formula, theory, remark, result
cesium hydride (100) covered by mercuric iodide (001), r²SCAN+rVV10, -, ideal work of separation 0.378 J m-2; shortest distance across the interface 2.49 Å; dipole potential step across the interface 2.39 eV
barium hexafluoronickelate(IV) (11-20)/Cu2CdSiTe4(001) junction, r²SCAN+rVV10 with HSE06 band edges, -, VBO (BaNiF6 relative to Cu2CdSiTe4) -3.42 eV; CBO (BaNiF6 relative to Cu2CdSiTe4) -0.575 eV
SnSb2Te4(0001)/antimony trisulfide (100) junction, r²SCAN+rVV10 with HSE06 band edges, -, VBO (SnSb2Te4 relative to Sb2S3) 0.799 eV; CBO (SnSb2Te4 relative to Sb2S3) -0.767 eV
Y3TaO7(010) covered by rubidium tetrafluoroaluminate (001), r²SCAN+rVV10, -, ideal work of separation 1.07 J m-2; shortest distance across the interface 2.38 Å; dipole potential step across the interface -2.20 eV
Fm-3m Li3Sb(100) on Pm-3m BaSnO3(100), r²SCAN+rVV10, -, ideal work of separation 2.08 J m-2; shortest distance across the interface 1.95 Å; dipole potential step across the interface -1.13 eV
indium fluoride (10-14)/magnesium cyanamide (11-20) junction, r²SCAN+rVV10 with HSE06 band edges, -, VBO (InF3 relative to MgCN2) -4.39 eV; CBO (InF3 relative to MgCN2) -2.97 eV
"aluminum arsenide (111)B/bismuth selenide (0001) junction, coincidence cell 2", r²SCAN+rVV10 with HSE06 band edges, -, VBO (AlAs relative to Bi2Se3) 0.683 eV; CBO (AlAs relative to Bi2Se3) 2.44 eV
1L-zirconium trisulfide/1L-PtTeSe, HSE06 with r²SCAN's spin-orbit shift, -, theoretical Eg(PtTeSe) 1.13 eV; theoretical Eg(ZrS3) 2.01 eV
"palladium(110) covered by niobium tetratelluride (100), coincidence cell 3", r²SCAN+rVV10, -, ideal work of separation 2.48 J m-2; shortest distance across the interface 2.57 Å; contact potential difference Φ(NbTe4) − Φ(Pd) -0.140 eV
"gallium phosphide (100) covered by titanium aluminide (001), coincidence cell 2", r²SCAN+rVV10, this method failed a lab check: work of separation, ideal work of separation 3.75 J m-2
Ba2ZnBi2(011) covered by dysprosium dihydride (110), r²SCAN+rVV10 with HSE06 band edges, this method failed a lab check: a barrier's change between two metals on one substrate; 4f levels left out, Schottky barrier height for electrons 0.0587 eV; Schottky barrier height for holes -0.0268 eV
lead selenide (100)/silicon(100) junction, r²SCAN+rVV10 with HSE06 band edges, -, VBO (PbSe relative to Si) 0.239 eV; CBO (PbSe relative to Si) -0.566 eV